Computed values

Within LC-ωPBE-D3(BJ)/SMD//B3LYP-D4, the aqueous cleavage of the Ge-Si bond of Ge(SiH3)(OH)2-SiH3 (a cluster model of SiGe) by water (2 further explicit waters, in pure water, a second alternative to the lowest path found, direct path with no adduct) (remark: this method missed its lab check; ωB97M-V's barriers for Ge and SiGe are far above those from measured etch rates) is found to have a Gibbs energy barrier at 25 °C (largest rise from the reactants or any minimum reached first) of 177.3 kJ/mol. Oxygen at an interstitial site in W (Im-3m) (108-atom host supercell) was studied in r2SCAN, where its highest principal value of the elastic dipole tensor equals 18.8 eV.